Calculated properties

[r2SCAN meta-GGA] Pt3B (P63/mcm): energy of formation = -0.2 eV/atom
[r2SCAN meta-GGA] TaIr8 (I4/mmm), (301) surface: surface energy = 2.6 J/m2